Computed values

DFT-r2SCAN gives ZrIrZn (Pnma) an energy of formation of -0.73 eV per atom.
DFT-r2SCAN gives LaLuSe₂S (P2₁/m) an energy of formation of -2.32 eV per atom.
DFT-r2SCAN predicts that CsAu₂Sn₂ (P3̄m1) has an energy of formation of -0.21 eV per atom.
r2SCAN+rVV10 predicts that CuIn5Se8 (P-42m) has an energy of formation of -0.63 eV per atom.
DFT-r2SCAN predicts that Zr4Cu3Ge8 (P-42m) has an energy of formation of -0.47 eV per atom.
DFT-r2SCAN predicts that tavorite-type LiTiO(PO₄) has an energy of formation of -2.83 eV per atom.
DFT-r2SCAN gives ScRuP (P6̄2m) an energy of formation of -1.29 eV per atom.
DFT-r2SCAN predicts that Ca₃Cu₇Al₂ (R3̄m) has an energy of formation of -0.19 eV per atom.
r2SCAN+rVV10 gives K2BaTe2 (Pnma) an energy of formation of -1.49 eV per atom.
DFT (LDA) predicts that YAlO3 (Pnma) has an energy of formation of -3.74 eV per atom. As measured, YAlO3 (Pnma) has a formation enthalpy of -1813.4 kJ/mol, or -3.7589 eV/atom (perovskite, 298 K).
DFT-r2SCAN predicts that monoclinic CoSb2 (P21/c) has an energy of formation of -0.09 eV per atom. When it is measured, the formation enthalpy is -54 kJ/mol (298 K).
DFT-r2SCAN gives VNi₆Al (Fm3̄m) an energy of formation of -0.32 eV per atom.
DFT-r2SCAN gives SnNbS₂ (P6₃/mmc) an energy of formation of -0.98 eV per atom.
DFT-PBEsol gives LaPdSb (P6₃mc) an energy of formation of -1.14 eV per atom.
rev-vdW-DF2 gives CsSbO3 (R-3) an energy of formation of -1.64 eV per atom.
DFT-r2SCAN predicts that SmNiGe (I4₁md) has an energy of formation of -0.79 eV per atom.
DFT-PBEsol gives Zr₃AlC₂ MAX phase (P6₃/mmc) an energy of formation of -0.80 eV per atom.
DFT-r2SCAN gives Pb₃ZnP₅O₉N₅ (P1) an energy of formation of -1.50 eV per atom.
r2SCAN+rVV10 gives NbO₂Br (Ama2) an energy of formation of -2.38 eV per atom.
DFT-r2SCAN gives PbYF₇ (P2₁) an energy of formation of -3.15 eV per atom.
DFT-r2SCAN predicts that LaB2C2 (P4/mbm) has an energy of formation of -0.53 eV per atom.
r2SCAN+rVV10 gives CuReO₄ (P2/c) an energy of formation of -1.47 eV per atom.
r2SCAN+rVV10 predicts that BiOBr₂ (I4/mmm) has an energy of formation of -0.91 eV per atom.
DFT-r2SCAN predicts that Pt₄PbP₆ (C2/c) has an energy of formation of -0.70 eV per atom.